First-principles data

Crystal  Symmetry  Case  Theory  Remark  Result
α-quartz SiO2  P3221  As on Si's site next to interstitial H, charge 0, C1 symmetry, local vibrational mode: the 3rd highest of 4, in a phonon gap  DFT (r2SCAN)  its lab check passed, but had no case like this  isotope shift of the harmonic wavenumber (D in place of the defect's H) -4.7 cm-1; harmonic H/D wavenumber ratio (D in place of the defect's H) 1.005
monoclinic HfO$_{2}$  #14  N at an interstitial site adjacent to Sn at the Hf position, charge +3, C1 symmetry, local vibrational mode: the 2nd highest of 2  DFT (r2SCAN)  its lab check passed, but had no case like this; the structure may be metastable in r2SCAN; may lie within the host's longitudinal optical band  isotope shift of the harmonic wavenumber (¹⁵N in place of ¹⁴N at the defect's N) -14.9 cm-1; isotope shift of the harmonic wavenumber (¹⁸O in place of ¹⁶O at an O 1.39 Å from the defect's N) -9.0 cm-1